Computed values

formula; case; functional; remark; adsorption energy E_ads of the reactant (negative = exothermic) [eV]; reaction energy with reactants and products at infinite separation [eV]; reaction energy at the best site found, after byproduct desorption and relative to the separated reactants [eV]; reaction energy ΔE_r before product desorption, referenced to the separated reactants [eV]; E_des of the gas-phase product [eV]
α-cristobalite SiO2(101) with a single-silanol density of 4.9 nm⁻²; "reaction O-Ge(OEt)3* + Se(SiMe3)2 → O-Ge(OEt)2(Se(SiMe3))* + SiMe3(OEt) (ligand swap with a co-reactant; following O-H* + Ge(OEt)4 → O-Ge(OEt)3* + EtOH; the grafted Ge is bonded to one O of the surface), 1.63 nm² cell"; rev-vdW-DF2//r2SCAN+rVV10; not checked against measurements; -0.68; -0.65; -0.84; -1.04; 0.40